{"compound": "a-In-Zn-O (cation ratio In:Zn = 1:2)", "system": "O atom (bonded to 3 In and 1 Zn; 3.90 Å from the defect) at interstitial H (charge +1; as a hydroxyl; nearest metals Zn at 2.4 Å, Zn at 2.4 Å, Zn at 2.5 Å, Zn at 2.6 Å and In at 2.8 Å)", "method": "r²SCAN", "remark": "not checked against measurements; a learned potential made the glass; without the cell's charged background, about 0.2 eV higher per unit of positive charge; with the core hole its sign may differ", "O 1s binding energy shift in the initial-state approximation, relative to the O mean in the pristine film [eV]": 0.31, "initial-state ΔBE(O 1s) vs. the same atom without the defect [eV]": 0.00}